{"formula": "PdFe2O5", "sg": "C2/c, #15", "xc": "r2SCAN+U and HSE06", "maximum polar-mode LO frequency ω_LO [1/cm]": 750}
{"formula": "Sr3As4", "sg": "Fdd2", "xc": "r2SCAN and r2SCAN+rVV10", "maximum polar-mode LO frequency ω_LO [1/cm]": 239}